Computed values

crystal, symmetry, case, measured, theory, refractive index at λ = 589 nm from the Bethe–Salpeter equation
Li2SnGeS4, Cm, -1.5% biaxial strain in the (100) plane, -, HSE06+BSE, 3.114
Mg6GeO8, Fm-3m, -0.8% biaxial strain in the (001) plane, -, HSE06+BSE, 1.816
PbF2, P4/nmm, -, "PbF2 (cubic, Fm-3m): refractive index = 1.73 (at 2000 nm)", HSE06+BSE, 2.138
CaGa2S4, I422, -, -, G0W0+BSE, 2.342
NiAs-type MgTe, -, -, -, HSE06+BSE, 3.386
Al6Se5S, P3m1, at 0.5 GPa, -, HSE06+BSE, 2.871
C, C2/m, -, "C (phase not stated): refractive index = 2.42 (at 589 nm, 4-coordinate polymorph)", HSE06+BSE, 2.455
MgInGaSiO6, R3, -, -, HSE06+BSE, 1.992
LuHO2, P21/m, on the lattice of DyHO2, -, HSE06+BSE, 1.954
alpha-PbO2-type GeO2, -, -1% biaxial strain in the (010) plane, unstrained GeO2 (amorphous): refractive index = 1.607 (at 589 nm), HSE06+BSE, 1.986
SrZrO3, Cmcm, +3.6% shear strain between [100] and [001], -, HSE06+BSE, 2.167
GaBN2, P-4m2, -, -, HSE06+BSE, 2.390
Xe, Fm-3m, at 4 GPa, "Xe (solid, Fm-3m) at ambient pressure: refractive index = 1.443 (at 546.1 nm, solid at the triple point)", HSE06+BSE, 1.897
La2Sc3LuO9, P3m1, on the lattice of La2Y3LuO9, -, HSE06+BSE, 2.142
SrPbSn2O6, P42/mcm, -, -, G0W0+BSE, 2.167
wurtz-stannite MgCu2SiS4, -, +1% biaxial strain in the (001) plane, -, HSE06+BSE, 2.600
CaAl2S4, I422, -, -, G0W0+BSE, 2.335
β-Li3N, P63/mmc, +3% shear strain between [11-20] and [1-100], unstrained Li3N (P6/mmm): refractive index = 2.12 (at 589 nm), HSE06+BSE, 2.578
GaAl4N5, I-4, -, -, G0W0+BSE, 2.251
HfSi5N8, I-4, +3% biaxial strain in the (001) plane, -, G0W0+BSE, 2.305
GaN, R3m, on the lattice of AlN, unstrained GaN (P63mc): refractive index = 2.5 (298 K), HSE06+BSE, 2.306
β-TeO2, -, +1.6% uniaxial strain along [001], "unstrained TeO2 (tellurite, orthorhombic, Pbca): refractive index = 2.18 (at 671 nm)", HSE06+BSE, 2.352
NaLaO2, I41/amd, -, -, HSE06+BSE, 2.018
Zn2HfSnO6, R3, -, -, HSE06+BSE, 2.053